{"compound": "tetragonal RuSb₂O₆", "space_group": "P4₂/mnm", "method": "r²SCAN", "formation energy [eV per atom]": -1.31}